Simulation summary

According to PBEsol+SOC, MgCo2B2 (I4/mmm) has an electronic DOS in a window of about ±0.2 eV centered on the Fermi energy of 0.286 states/eV per atom.
According to r2SCAN meta-GGA, antiperovskite Sc3InN (Pm-3m) (+1.5% uniaxial strain along [001], other dimensions held) has an electronic DOS in a window of about ±0.2 eV centered on the Fermi energy of 0.491 states/eV per atom, a strain-induced change in total energy of 2.547 meV atom⁻¹ and a uniaxial tensile stress (negative in compression) of 3.177 GPa.
According to DFT (PBEsol), TaRh2Al (P4/mmm) (-3% strain along [110], no Poisson relaxation) has an electronic DOS in a window of about ±0.2 eV centered on the Fermi energy of 0.476 states/eV per atom, an average band velocity magnitude at EF of 6.258 10⁵ m/s, a strain-induced change in total energy of 15.07 meV atom⁻¹ and a uniaxial tensile stress (negative in compression) of -11.73 GPa.
At the TASK level, BaPd2Ga (R-3m) shows an electronic DOS in a window of about ±0.2 eV centered on the Fermi energy of 0.416 states/eV per atom and an average band velocity magnitude at EF of 6.063 10⁵ m/s.